MgAl2O4 spinel [Fd-3m], (111) in-plane biaxial strain of -1.6%
functional: hybrid DFT (HSE06)
computed E_g (direct): 7.392 eV

Ag4In [C2/m]
functional: hybrid DFT (HSE06)
mean density of states in a window of roughly ±0.2 eV centred on E_F: 0.246 states/eV per atom

TiGe [Pnma]
functional: BLYP
mean density of states in a window of roughly ±0.2 eV centred on E_F: 0.346 states/eV per atom

Rh2O3(II)-type Ga2O3
functional: hybrid DFT (HSE06)
minimum optical phonon frequency ω_min at the Γ point (imaginary modes negative): 137.9 cm-1

trigonal Sc3Rh2 [P-3m1], at the lattice parameters of Sc3Pt2
functional: mBEEF
mean density of states in a window of roughly ±0.2 eV centred on E_F: 0.775 states/eV per atom

tetragonal SnSi6C [P-42m], (001) in-plane biaxial strain of -2.4%
functional: GFN1-xTB (tight binding)
average volume per atom: 19.3 A^3/atom

rhombohedral K2Na2HgAs2 [R-3m]
functional: PBEsol+SOC
bulk modulus B: 18 GPa

tetragonal Ag2ZnGeS4 [I-42m]
functional: PET-OMAD-S (machine-learned potential)
average volume per atom: 20.9 A^3/atom

hexagonal Hf3ZrTi2N6 [P-6m2]
functional: MACE-MPA-0 (machine-learned potential)
remark: without LO-TO splitting
highest-frequency Γ mode without LO–TO splitting: 591 cm-1

rhombohedral Sr2LiO2Br [R-3m]
functional: SevenNet-l3i5 (machine-learned potential)
minimum optical phonon frequency ω_min at the Γ point (imaginary modes negative): 48.83 cm-1

Sc2TiGeO7 [Cm]
functional: DFT (PBEsol)
bulk modulus B: 145 GPa

monoclinic Zr2VTiSi4 [Pm]
functional: MACE-MPA-0 (machine-learned potential)
remark: without LO-TO splitting
highest-frequency Γ mode without LO–TO splitting: 389 cm-1